Simulation summary

Task: estimate the r2SCAN ΔSCF on r2SCAN+rVV10 geometries result for a C atom (in C10H10O3Sc; bonded to H and 2 C; C-C 1.35 to 1.47 Å) of the adsorbed product of the step O-Sc(C5H5)2* + O3 → O-Sc(C5H5)(C5H5O3)* (earlier: ScCp3 binds at O-H and loses Cp as CpH) on hydroxylated α-cristobalite SiO₂(101) (single silanols, 4.9 OH/nm²) (coverage 0.61 × 10¹⁴ cm⁻²) (remark: its lab check passed, but had no case like this; the product may have lower forms).
Answer: C 1s binding energy (referenced to the vacuum level of the adsorbate-free surface, calibrated to one measured line) 289.89 eV

Q: What does r2SCAN ΔSCF on r2SCAN+rVV10 geometries give for a C atom (in C6H18N3Zr; bonded to 3 H and N; one of 6 alike) of the adsorbed product of the step O-H* + Zr(NMe2)4 → O-Zr(NMe2)3* + HNMe2 on hydroxylated anatase TiO₂(001) at a terminal OH coverage of 4.7 nm⁻² (coverage 0.78 × 10¹⁴ cm⁻²) (remark: its lab check passed, but had no case like this; the real surface's full reconstruction is left out; the product may have lower forms)?
A: The C 1s binding energy (referenced to the vacuum level of the adsorbate-free surface, calibrated to one measured line) is 290.76 eV.

Q: What does r2SCAN ΔSCF on r2SCAN+rVV10 geometries give for a C atom (in C4H10AlO; bonded to 3 H and C; one of 2 alike) of the adsorbed product of the step O-H* + AlMe2(OiPr) → O-AlMe(OiPr)* + CH4 on (1̄11)-oriented monoclinic HfO₂ with a hydroxylated surface holding 2.3 terminal OH, 2.3 bridged OH and 2.3 H₂O per square nanometre (coverage 0.76 × 10¹⁴ cm⁻²) (remark: its lab check passed, but had no case like this; the product may have lower forms)?
A: The C 1s binding energy (referenced to the vacuum level of the adsorbate-free surface, calibrated to one measured line) is 289.66 eV.

Q: What does HSE06 ΔSCF on r2SCAN+rVV10 geometries give for a C atom (bonded to 3 H and N; C-N 1.44 Å; one of 6 alike) of intact adsorbed Zr(NMe2)4 on fluorine-passivated Si(100)-2×1 surface with a single F on every dimer atom (coverage 0.85 × 10¹⁴ cm⁻²) (remark: its lab check passed, but had no case like this; at best metastable, as a reacted form is lower)?
A: The C 1s binding energy (referenced to the vacuum level of the adsorbate-free surface, calibrated to one measured line) is 291.53 eV.

Task: estimate the r2SCAN ΔSCF on r2SCAN+rVV10 geometries result for a C atom (bonded to H and 2 C; one of 3 alike) of intact adsorbed MgCp2 on am-Al₂O₃ with a surface F concentration of 7.2 at./nm² (coverage 0.90 × 10¹⁴ cm⁻²) (remark: its lab check passed, but had no case like this; one small patch, and a learned potential made the glass; the surface is metastable, as it has a lower form; partly dissociated, with a bond stretched by over 18%; a bond of the surface opens).
Answer: C 1s binding energy (referenced to the vacuum level of the adsorbate-free surface, calibrated to one measured line) 290.73 eV

Q: What does HSE06 ΔSCF on r2SCAN+rVV10 geometries give for a C atom (in C3H7O; bonded to H, O and 2 C) of reacted iPrOH (split into C3H7O (on Zn) and H (on O)) on (0001) face of wurtzite-structure ZnO after hydroxylation, carrying 5.6 OH bridges per nm² (coverage 0.92 × 10¹⁴ cm⁻²) (remark: the slab has an unscreened polarization field; the slab's own field lowers the top's lines by roughly 0.2 eV against the substrate's; other products may be lower)?
A: The C 1s binding energy (referenced to the vacuum level of the adsorbate-free surface, calibrated to one measured line) is 289.62 eV.

Task: estimate the PBEsol ΔSCF on r2SCAN+rVV10 geometries result for a C atom (in C6H18N3Zr; bonded to 3 H and N; one of 6 alike) of reacted Zr(NMe2)4 (split into C6H18FN3Zr (with F from the slab, with no bond to the surface) and C2H6N (on Si)) on β-Si3N4(0001) with 6.0 F and 6.0 NH per nm² (coverage 0.67 per nm²) (remark: its lab check passed, but had no case like this; other products may be lower).
Answer: C 1s binding energy (referenced to the vacuum level of the adsorbate-free surface, calibrated to one measured line) 290.91 eV

Q: What does PBEsol ΔSCF on r2SCAN+rVV10 geometries give for a C atom (in C5MoO5; bonded to O and Mo, and to Cu of the surface; one of 4 alike) of reacted Mo(CO)6 (split into C5MoO5 (on Cu) and CO (on Cu)) on Cu(100) (clean surface) (coverage 0.99 × 10¹⁴ cm⁻²) (remark: its lab check passed, but had no case like this; other products may be lower)?
A: The C 1s core-level binding energy relative to EF (calibrated against one experimental peak) is 286.03 eV.

Task: estimate the RPBE ΔSCF on r2SCAN+rVV10 geometries result for a C atom (in C4F4; bonded to 2 F and C, and to Al of the surface) of reacted hexafluorobutadiene (split into 2 × F (on Al) and C4F4 (on Al)) on bare Al(111) (coverage 0.91 per nm²) (remark: its lab check passed, but had no case like this; other products may be lower).
Answer: C 1s core-level binding energy relative to EF (calibrated against one experimental peak) 287.09 eV

Task: estimate the RPBE ΔSCF on r2SCAN+rVV10 geometries result for a C atom (in C5H5; bonded to H and 2 C; C-C 1.41 Å) of reacted NiCp2 (split into C5H5Ni (on N) and C5H5 (on Ti)) on clean TiN(100) surface (coverage 0.86 × 10¹⁴ cm⁻²) (remark: its lab check passed, but had no case like this; other products may be lower).
Answer: C 1s core-level binding energy relative to EF (calibrated against one experimental peak) 284.18 eV

Q: What does PBEsol ΔSCF on r2SCAN+rVV10 geometries give for a C atom (in C2H3O; bonded to O and C, and to O of the surface) of reacted acetic acid (split into C2H3O (on O and Pt) and OH (on Pt)) on Pt(111), with a quarter layer of O in fcc hollows (2×2) (coverage 0.94 per nm²) (remark: other products may be lower)?
A: The C 1s core-level binding energy relative to EF (calibrated against one experimental peak) is 286.92 eV.

Q: What does HSE06 ΔSCF on r2SCAN+rVV10 geometries give for a C atom (in C12H10Co2O6; bonded to O, C and 2 Co) of reacted dicobalt hexacarbonyl tert-butylacetylene (rearranged) on hydroxyl-covered monoclinic ZrO₂(1̄11) with a bridging OH density of 4.5 × 10¹⁴ cm⁻² (coverage 0.75 × 10¹⁴ cm⁻²) (remark: its lab check passed, but had no case like this; other products may be lower)?
A: The C 1s binding energy (referenced to the vacuum level of the adsorbate-free surface, calibrated to one measured line) is 291.25 eV.

Task: estimate the PBEsol ΔSCF on r2SCAN+rVV10 geometries result for a C atom (in C14H18Ru; bonded to 3 C) of reacted Ru(EtCp)2 (rearranged) on Ru(0001) (clean surface) (coverage 0.99 × 10¹⁴ cm⁻²) (remark: its lab check passed, but had no case like this; other products may be lower).
Answer: C 1s core-level binding energy relative to EF (calibrated against one experimental peak) 284.26 eV